Computed values

[GGA-PBEsol] AlB2-type TaB2, (10-10)-plane biaxial strain: +3%: spectral reflectance at 589 nm = 71.18 %, n at 589 nm = 1.954, 589 nm extinction coefficient = 4.288, n at 193 nm = 2.198, 193 nm extinction coefficient = 2.047
[GGA-PBEsol] Cd3SnPbSe5 in No. 160: cell volume per atom = 24.3 Å^3/atom
[GGA-PBEsol] Re3Pt in No. 221: density of states N(E) averaged over approximately E_F ± 0.2 eV = 0.869 states/eV per atom, ⟨v_F⟩ = 4.747 10⁵ m/s
[HSE06] Li2SnGeS4 in No. 8 (remark: doubtful): hole effective mass (harmonic mean over directions) = 0.652 mₑ
[r²SCAN] CsHgCl3 in No. 221, lattice parameters set to CsPbCl3 values (remark: without LO-TO splitting): maximum zone-center phonon frequency (no LO-TO splitting) = 112 cm⁻¹
[HSE06] Cu2AlGaO4 in No. 166: K_0 = 176 GPa
[optPBE-vdW] LiInO2 in R-3m: min. optical phonon freq. at Γ (imag. as negative) = -112.8 cm⁻¹
[r²SCAN] ordered Sn2.5Si1.5Pb in No. 44, (001)-plane biaxial strain: -0.5%: density of states N(E) averaged over approximately E_F ± 0.2 eV = 0.147 states/eV per atom
[HSE06] zircon-type ScVO4 in I41/amd: lattice parameter a = 6.789 angstrom, c-axis length = 6.110 angstrom, ρ_calc = 3.771 g/cm^3, nearest-neighbor distance averaged over all atoms = 1.768 angstrom, shortest O–X distance (X in the first shell) = 1.694 angstrom, maximum distance from O to its first-shell neighbors = 1.694 angstrom [lab value: a = 6.779, c = 6.135 Å (zircon, 300 K, neutron powder diffraction), density = 3600 kg/m³]
[PBEsol+DMFT] NiFe6Ge6 in Immm: largest long-lived d-shell local moment in the paramagnetic state = 1.409 μ_B, largest instantaneous d-electron local moment = 2.107 μ_B, ratio of the quasiparticle effective mass to the band mass = 3.488
[AM05] VSTe in I212121 (remark: doubtful: it includes the strain energy of another functional's geometry): heat of formation = -0.19 eV atom⁻¹
[GGA-PBEsol] K5Co2S4Br in I4mm: hole effective mass (harmonic mean over directions) = 2.011 mₑ, max. atomic spin moment m_s = 1.911 μ_B
[PBEsol+DMFT] Cr3Ni5 in No. 65: computed energy gap = 0.00 eV
[LDA] K2HgSiSSe3 in No. 8 (remark: doubtful: it includes the strain energy of another functional's geometry): heat of formation = -0.75 eV atom⁻¹
[GGA-PBEsol] Sr4Zn3Ga in Pmm2: K_0 = 28 GPa
[HSE06+D3] C4H16Cl6N2Pt in No. 71, under 4 GPa: cell volume per atom = 10.7 Å^3/atom